AuZrGe<sub>2</sub> (P4/nmm); OFR2; cell volume per atom 17.8 Å³/atom
RbKTl2Cl4 (P2/m); DFT-HSE06; average nearest-neighbor distance around Cl (CN = 6) 3.258 Å